DFT results

- sapphire (aluminum(III) oxide), iridium interstitial (Irᵢ), spin magnetic moments of 1 and 0 μB in charge states 0 and -1, respectively, metastable in charge state 0: r²SCAN (remark: one charge is never the lowest (negative U); from an extrapolated curve; such barriers missed their lab check, and real ones can be far lower) ΔEb for hole capture, q = -1 (classical, from potential energy curves along the configuration coordinate) 2.10 eV
- indium gallium zinc oxide (P2/m), substitutional selenium impurity at the oxygen site (SeO), cation-ordered structure, O site coordinated by 2 Ga + 2 Zn (mean distance 2.03 Å), total magnetic moment 0 μB for q = +2 and 1 μB for q = +1: HISS (remark: one charge is never the lowest (negative U); one vibration describes it poorly; such barriers missed their lab check, and real ones can be far lower) ΔEb for hole capture, q = +1 (classical, from potential energy curves along the configuration coordinate) 0.06 eV
- hafnium(IV) oxide (Pca2₁), substitutional titanium impurity at the hafnium site (TiHf), M_tot = 1 μ_B at q = -1, M_tot = 2 μ_B at q = -2: HSE (remark: such barriers missed their lab check, and real ones can be far lower) classical activation energy for electron capture at charge -1, from the CC diagram 0.00 eV, Marcus barrier for electron capture in charge state -1 0.00 eV
- 4H-carborundum, substitutional cadmium impurity at the silicon site (CdSi), h configuration on the Si sublattice, M(q = 0) = 2 μ_B, M(q = -1) = 1 μ_B: DD-r²SCAN (remark: from an extrapolated curve; such barriers missed their lab check, and real ones can be far lower) ΔEb for hole capture, q = -1 (classical, from potential energy curves along the configuration coordinate) 0.63 eV
- diamond cubic elemental silicon (Fd3̄m), sulfur-vacancy complex (SSi–VSi), M_tot = 0 μ_B at q = 0, M_tot = 1 μ_B at q = -1: r²SCAN (remark: the spin is unsure; the carrier changes its orbital on the way; one charge would lose its carrier to a band; such barriers missed their lab check, and real ones can be far lower) classical activation energy for electron capture at charge 0, from the CC diagram 0.06 eV, Marcus barrier for electron capture in charge state 0 0.05 eV
- wurtzite aluminium nitride (P6₃mc), substitutional germanium impurity at the nitrogen site (GeN), M_tot = 2 μ_B at q = +3, M_tot = 3 μ_B at q = +2: HSE (remark: one charge is never the lowest (negative U); a lower electronic state was found; one vibration describes it poorly; such barriers missed their lab check, and real ones can be far lower) classical activation energy for electron capture at charge +3, from the CC diagram 2.37 eV, ΔEb for hole capture, q = +2 (classical, from potential energy curves along the configuration coordinate) 0.00 eV
- monoclinic zirconium(IV) oxide (P2₁/c), substitutional ruthenium impurity at the zirconium site (RuZr), M_tot = 2 μ_B at q = +2, M_tot = 3 μ_B at q = +1: HISS (remark: the spin is unsure; a lower electronic state was found; the host also self-traps holes; such barriers missed their lab check, and real ones can be far lower) ΔEb for hole capture, q = +1 (classical, from potential energy curves along the configuration coordinate) 0.09 eV, Marcus barrier for hole capture in charge state +1 0.11 eV
- zinc blende gallium monophosphide, substitutional ruthenium impurity at the gallium site (RuGa), M_tot = 2 μ_B at q = -1, M_tot = 3 μ_B at q = -2: DD-r²SCAN (remark: the spin is unsure; such barriers missed their lab check, and real ones can be far lower) classical activation energy for electron capture at charge -1, from the CC diagram 0.19 eV, Marcus barrier for electron capture in charge state -1 0.16 eV
- wurtzite GaN (P63mc), Sb on N's site, net spin 1 μB at charge +1 and 0 μB at charge 0: HSE (remark: from an extrapolated curve; such barriers missed their lab check, and real ones can be far lower) ΔEb for hole capture, q = 0 (classical, from potential energy curves along the configuration coordinate) 0.15 eV
- wurtzite ZnO (P63mc), vacancy of O next to a vacancy of O, net spin 1 μB at charge +3 and 0 μB at charge +2: r²SCAN (remark: one charge is never the lowest (negative U); the pair isn't bound at some charges; one charge would lose its carrier to a band; such barriers missed their lab check, and real ones can be far lower) classical activation energy for electron capture at charge +3, from the CC diagram 0.28 eV, ΔEb for hole capture, q = +2 (classical, from potential energy curves along the configuration coordinate) 0.55 eV
- alpha-quartz silicon(IV) oxide, substitutional fluorine impurity at the oxygen site (FO), M_tot = 0 μ_B at q = +1, M_tot = 1 μ_B at q = 0: DD-r²SCAN (remark: one charge is never the lowest (negative U); one vibration describes it poorly; from an extrapolated curve; such barriers missed their lab check, and real ones can be far lower) classical activation energy for electron capture at charge +1, from the CC diagram 0.12 eV, Marcus barrier for electron capture in charge state +1 0.01 eV, Marcus barrier for hole capture in charge state 0 0.72 eV
- A-lanthanum sesquioxide, oxygen vacancy (VO), O site with La coordination number 6 and average bond distance 2.73 Å, supercell moment 1 μB for charge +1, 0 μB for charge 0: r²SCAN (remark: such barriers missed their lab check, and real ones can be far lower) classical activation energy for electron capture at charge +1, from the CC diagram 0.01 eV, Marcus barrier for electron capture in charge state +1 0.01 eV